Simulation summary

| Formula | Space group | Case | Functional | Calculated E$_{gap}$ [eV] |
|---|---|---|---|---|
| AgS | F$\bar{4}$3m | on the lattice of AgSe | DFT-r2SCAN | 0.00 |
| WMo3S8 | P-6m2 | - | DFT (LDA) | 0.69 |
| AlB$_4$NP$_4$ | R3m | - | BLYP | 1.42 |
| PtSiZr | P4$_2$22 | +1% uniaxial strain along [100], other dimensions held | DFT-PBEsol | 0.00 |